Computed values

cubic TiFeCoGa (F-43m); DFT-PBE; theoretical electronic band gap 0.00 eV
tetragonal EuMgSiO4 (I-4); DFT (r2SCAN); theoretical electronic band gap 0.73 eV
tetragonal Ba3Lu2O6 (I4/mmm); DFT (r2SCAN); theoretical electronic band gap 2.76 eV
Na3Li2AlSi2O8 (Cmce); hybrid DFT (HSE06); theoretical electronic band gap 5.97 eV
rhombohedral Ag3AsI6 (R3); DFT (r2SCAN); theoretical electronic band gap 1.68 eV
monoclinic potassium cyanamide (C2/m); hybrid DFT (HSE06); theoretical electronic band gap 4.61 eV
monoclinic Rb2MgSiS4 (C2); hybrid DFT (HSE06); theoretical electronic band gap 4.33 eV
Pb2LaSbO6 (R3); hybrid DFT (HSE06); theoretical electronic band gap 4.07 eV